DFT results

monoclinic GaO₆V₂ (Cm) by r²SCAN+U -> K_0 141 GPa
SrEr2O4 (Pnma) by r2SCAN -> K_0 131 GPa
rankinite (Ca₃O₇Si₂) by r2SCAN -> K_0 93 GPa
cubic NbO₇V₂ (Pa3̄) by r2SCAN -> K_0 85 GPa
monoclinic S₂Tb (P2₁/c) by r²SCAN+rVV10 -> K_0 91 GPa
monoclinic In₂Se₃Zr (P2₁/m) by r2SCAN -> K_0 17 GPa
Li8TiS6 (P63cm) by r2SCAN -> K_0 37 GPa
alpha-BaHfO₈P₂ by r2SCAN -> K_0 63 GPa